Calculated properties

- cubic BAs (F-43m), O on As's site, charge +1, O relaxed off the site, no free-carrier scattering, 1e20 defects/cm³: PBEsol (partly with r²SCAN force constants) + T-matrix and Boltzmann transport (remark: the same calculation in r2SCAN missed its lab check on dopants that give free carriers; from a small supercell, whose images affect the defect strongly) mean phonon-defect scattering rate from the force-constant change alone (1.5 THz) 1.9 ns⁻¹, mean phonon-defect scattering rate from the force-constant change alone (2 THz) 8.3 ns⁻¹, mean phonon-defect scattering rate from the force-constant change alone (3 THz) 160 ns⁻¹, mean phonon-defect scattering rate from the force-constant change alone (4 THz) 110 ns⁻¹, mean phonon-defect scattering rate from the force-constant change alone (6 THz) 82 ns⁻¹, mean phonon-defect scattering rate from the force-constant change alone (8 THz) 76 ns⁻¹
- gas-phase reaction Al(CH3CH(CH3)O)(CH3)2 + SiH3OH → Al(CH3CH(CH3)O)(OSiH3)(CH3) + CH4, second reactant: a molecular model of a lone silanol, in its smallest model; surface modeled: silica: transition-state theory with Eckart tunneling on ωB97M-V//ωB97X-D3(BJ) (remark: not checked against measurements; overstated, as the saddle lies below the reactants) log10 of the reaction probability per collision (100 °C, high-pressure limit) -4.3, log10 of the reaction probability per collision (200 °C, high-pressure limit) -4.8, log10 of the reaction probability per collision (300 °C, high-pressure limit) -5.1, log10 of the reaction probability per collision (400 °C, high-pressure limit) -5.3
- bare amorphous InGaZnO4, Cl atom (bonded to O and Zn of the surface) of reacted Cl2 (split into Cl (on Zn) and Cl (on O and Zn)), coverage 0.86 per nm²: r²SCAN ΔSCF on r²SCAN+rVV10 geometries (remark: its lab check passed, but had no case like this; one small patch, and a learned potential made the glass; other products may be lower; less sure, as electrons probably drifted into a level that the hole pulls down) core-level Cl 2p3/2 binding energy (from the vacuum level of the adsorbate-free surface, calibrated to one measured line) 206.96 eV
- monoclinic Nb₆C₅, r2SCAN structure, axes c < a < b: HSE06 + Boltzmann transport with a constant mean free path (remark: not checked against measurements) transverse orbital magnetoresistance Δρ/ρ (averaged over three axes, with field times mean free path at 100 T nm) 2.2 %, transverse orbital magnetoresistance Δρ/ρ (averaged over three axes, with field times mean free path at 1000 T nm) 69 %, longitudinal orbital magnetoresistance Δρ/ρ (averaged over three axes, with field times mean free path at 100 T nm) 0.96 %, longitudinal orbital magnetoresistance Δρ/ρ (averaged over three axes, with field times mean free path at 1000 T nm) 20 %
- hydroxylated α-Al₂O₃(0001) with a bridging OH density of 15.3 nm⁻², band of the bend of OH bonded to two Al (one mode per cell) at the reacting site after the step O-H* + SiH3(NSi2H6) → O-SiH3* + disilazane, 1.4 nm² cell: PBEsol (remark: not checked against measurements; the product may have lower forms; rough, from few k-points) infrared intensity (per cell, summed over both in-plane directions) 100 km/mol
- HF adsorbed on Ge(100)-(2×1), with one Cl on each dimer atom, coverage 0.78 per nm², intact: r²SCAN+rVV10 net Bader charge on the adsorbate -0.06 e, vacuum level shift on adsorption -0.11 eV
- NbSi₂ (101̄0) (P6₄22), outer planes as cut: Si/Nb2/Si/Si2 at depths of 0.0/0.8/1.5/2.2 Å: r²SCAN+rVV10//rev-vdW-DF2 (remark: not checked against measurements) work function 4.32 eV [lab value: NbSi2 (P6222): work function 4.19 eV (298 K)]
- wurtzite AlN, (0001) film at -3% biaxial strain, lowest unconstrained path found for polarization reversal in 48 formula units: r²SCAN+rVV10 (remark: not checked against measurements) switching barrier 110.5 meV per formula unit
- bilayer of WSSe (S-W-Se from the bottom) midway between AbA BcB and AbA CaC stacking, sites lettered from the bottom, anions in capitals: HSE06-D3(BJ) on r²SCAN+rVV10 geometries (remark: not checked against measurements; sensitive to the layer spacing, which this method didn't relax) energy relative to AbA BcB stacking 32.07 meV per unit cell
- amorphous In-Ga-Zn oxide (In:Ga:Zn = 1:3:2), Ga atom (bonded to 4 O; 3.42 Å from the defect) at an O vacancy (charge 0; the missing O was bonded to 1 In, 1 Ga and 2 Zn; nearest metals Ga at 1.4 Å, Zn at 1.4 Å, In at 2.5 Å, Zn at 2.7 Å and Zn at 3.4 Å): r²SCAN (remark: such values missed their lab check; a learned potential made the glass) quadrupole coupling C_Q of ⁷¹Ga 14.0 MHz, field-gradient asymmetry η 0.10
- gas-phase reaction BiH2(NHtBu) → BiH2(NH2) + Me2C=CH2: ωB97M(2)//PBE0-D3(BJ) (remark: not checked against measurements) reaction enthalpy at 298 K 68.4 kJ/mol
- wurtzite GaN (P63mc), Ti on Ga's site, charge 0, spin 1/2, about Cs symmetry, nucleus: Ga with 4 N at 1.94 to 1.96 Å, 3.16 Å from the atom with the most spin, mean of 2 alike: PBEsol on HSE06 geometries (remark: the isotropic part lacks core polarization) isotropic ⁶⁹Ga hyperfine coupling a 67.5 MHz, axial ⁶⁹Ga hyperfine coupling b (A∥ = a + 2b) 1.28 MHz